With DFT (r2SCAN), we obtain for WCrB (Pnma) a lattice constant a of 5.892 Å, a lattice constant b of 3.055 Å, a lattice constant c of 7.114 Å, a density of 12.79 g/cm³, a mean distance to the nearest neighbour of 2.211 Å and a shortest distance between two atoms of 2.156 Å.
Calculations on a SrLaO4(010) slab (#8) (d_slab = 6.1 Å) with hybrid DFT (HSE06) (remark: doubtful: it includes the strain energy of another functional's geometry) yield a surface energy of 0.69 J/m².
Calculations on CsRb2Mg12As9 (Cmmm) with SevenNet-0 (machine-learned potential) yield a formation energy of -0.65 eV per atom.
Calculations on Ga_Hg in Cu2HgSnS2Te2 (#42) (1 out of 4) with r2SCAN+SOC yield a density of states within about 0.4 eV of the Fermi level of 0.161 states/eV per atom.
With DFT-PBEsol, we obtain for a TlHfS2Cl(010) slab (#11) (d_slab = 12.8 Å) an ionization potential of 5.62 eV.
With B1WC, we obtain for K substituting for Sr in brownmillerite Sr2In2O5 (Ima2) (25% K) a calculated gap between filled and empty levels of 0.000 eV.
Calculations on Sb_Zr in AlB2-type zirconium boride (#191) (Sb doping level: 12.5%) with DFT (r2SCAN) yield a density of states within about 0.4 eV of the Fermi level of 0.161 states/eV per atom.
With DFT-PBEsol, we obtain for neutral V_Se (site 1 of 3) in CaSn4Se5 (#71) (30-atom cell, μi = μi(pure element)) a formation energy of 2.69 eV.
Calculations on a ZrMoGe(010) slab (#62) (d_slab = 7.1 Å) with hybrid DFT (HSE06) (remark: doubtful: it includes the strain energy of another functional's geometry) yield a surface energy of 2.44 J/m².
Calculations on RuTlF6 (#166) with SevenNet-0 (machine-learned potential) yield a lowest optical phonon at the zone centre (negative if imaginary) of -54.73 cm⁻¹.
Calculations on CaMn2As2 (#164) with AM05 yield a largest spin moment on one atom of 3.736 μB.
Calculations on Hf_Ta in Ta2W2MoN5 (#187) (1 out of 8) with DFT (r2SCAN) (remark: doubtful: the cells may differ in a second way, such as a distortion that only some of them made, so their differences needn't come from the stated change) yield a lattice constant c of 14.48 Å and a change in volume per atom of 0.826 %.